Simulation summary

brenkite (Ca₂(CO₃)F₂) / r²SCAN shifted to the HSE06 gap / zero-frequency electronic refractive index 1.60 / high-frequency relative permittivity 2.56 / 589 nm refractive index 1.61 / zero-frequency electronic birefringence Δn(0) 0.090 / optical birefringence at 589 nm 0.094 / Abbe number 75; vs measured: refractive index = 1.59 (brenkite, at 589 nm, middle principal value)
Ca5Mg2Zn2Ga (P4/mbm) / r2SCAN / imaginary dielectric function ε2 (interband only) at 3 eV 5.2 / imaginary dielectric function ε2 (interband only) at 5 eV 3.1
BaSeS (Cccm) / r²SCAN+rVV10 / K0 45 GPa
cubic intermetallic Sr₁₂Ag₆In (Im-3) / r2SCAN / Sr-4d N(EF) per eV per Sr atom 0.76 / Ag-4d N(EF) per eV per Ag atom 0.021 / In-5s N(EF) per eV per In atom 0.005 / In-5p N(EF) per eV per In atom 1.17
tetragonal lanthanum platinum tin germanide La₂Pt₃SnGe₄ (P-4m2) / r2SCAN / density of states at the Fermi energy including spin-orbit interaction 0.29 per eV per atom
monoclinic potassium cerium vanadium oxide KCeVO₅ (C2/c) / r2SCAN / mean atoms-in-molecules (AIM) charge on K 0.87 e / mean atoms-in-molecules (AIM) charge on Ce 2.43 e / mean atoms-in-molecules (AIM) charge on V 2.27 e / mean atoms-in-molecules (AIM) charge on O -1.11 e
hexagonal potassium phosphide K₃P (P6₃/mmc) / r²SCAN+rVV10 / effective mass of holes in the a–b plane 4.0 m_0 / mh* along c 3.7 m_0
orthorhombic scandium nickel silicide ScNiSi₃ (Cmmm) / r2SCAN / volume-normalised absorption cross-section of a small spherical particle in water over 400–700 nm 12 μm²/μm³ / volume-normalised absorption cross-section of a small spherical particle in water over 700–1350 nm 5.0 μm²/μm³